DFT results

At the r2SCAN level, the W_C defect in cubic diamond (carbon) (-1 charge state with 1 unpaired e⁻) (remark: rough, as its electronic state depends on the k-points; the force constants are rough) shows a stretching force constant between tungsten and each of its 4 nearest carbon atoms of 34.8 eV/Å².